| compound | symmetry | case | method | remark | result |
|---|---|---|---|---|---|
| In2Sc3N5 (110) surface | C2/m | t_film = 9.1 Å | r²SCAN | - | electron affinity 3.10 eV |
| BiSbSeTe2 | C2/m | sheet, 2 layers | rSCAN | - | electron affinity 4.44 eV |
| NiPdGeSi (110) surface | Pmm2 | t_film = 7.0 Å | PBEsol | - | surface energy 0.97 J/m2 |
| Hf2Sn2S3Se5 | Pm | neutral S vacancy (site 2 of 3), 24-atom cell, from the pure elements | PBE+D3(BJ) | doubtful | formation energy 1.83 eV |
| WTiCS | P-6m2 | Mo substitutional on W, 1 out of 8 | PBE | - | density of states within about 0.4 eV of the Fermi level 0.439 states/eV per atom |
| LaYTa2O8 | P2 | - | SevenNet-l3i5 (machine-learned potential) | - | bulk modulus 123 GPa |
| Zr2SrBaO6 | Cmcm | - | r²SCAN | - | mean electron effective mass 0.60 m_e |
| Cu2AgNi (100) surface | I-4m2 | t_film = 3.7 Å | r²SCAN | - | work function 4.55 eV |
| L12 FeNi3 (111) surface | Pm-3m | t_film = 4.1 Å | vdW-DF-cx | doubtful: it includes the strain energy of another functional's geometry | surface energy 2.86 J/m2 |
| rock-salt LaS (001) surface | Fm-3m | t_film = 8.7 Å | PBEsol | - | surface energy 0.64 J/m2 |
| WRbKCl6 | F-43m | Mo substitutional on W, 1 out of 4 | PBEsol | - | lattice constant a 9.766 Å; mean distance from the doped site to its 6 nearest neighbours 2.375 Å; change in volume per atom 0.065 % |
| ZrGe2 | P21/m | - | WC | - | density of states within about 0.4 eV of the Fermi level 0.273 states/eV per atom |
| Ga2AsSb | P3m1 | neutral As interstitial, 36-atom cell, from the pure elements | MACE-MPA-0 (machine-learned potential) | - | formation energy 1.63 eV |
| ScN | - | (001) surface slab, roughly 9 Å in thickness, outermost Sc sites occupied by Al | LDA | - | electron affinity 5.23 eV |
| Mg3ZnSn2Si2O12 | R3 | - | MACE-MPA-0+D3(BJ) (machine-learned potential) | - | bulk modulus 162 GPa |
| CsGeI3 | R3m | S substitutional on I, doped with 16.7% sulfur | r²SCAN | - | lattice constant c 10.67 Å; mean distance from the doped site to its 2 nearest neighbours 2.333 Å; change in volume per atom -10.02 % |